{"compound": "MnBr2", "space_group": "P-3m1", "experiment": "density 4.385 g/cm³ (298 K, specific gravity 25/4 C)", "method": "r2SCAN+U+rVV10", "mass density [g/cm^3]": 4.42, "formation energy ΔEcp relative to the most competing phases [meV atom⁻¹]": -331}